Computed values

Calculations on the reaction O-SnBr3* + NH3 → O-SnBr2(NH2)* + HBr (co-reactant's ligand exchange; following O-H* + SnBr4 → O-SnBr3* + HBr; the grafted Sn is bonded to one O of the surface) on (101)-oriented alpha-cristobalite SiO₂ with a silanol number of 4.9 OH/nm2 (all single silanols) (A_cell = 1.63 nm²) with HSE06-D3(BJ)//r2SCAN+rVV10 yield a slab ε_LUMO referenced to the vacuum level (after the step, any evolved gas removed) of -3.08 eV.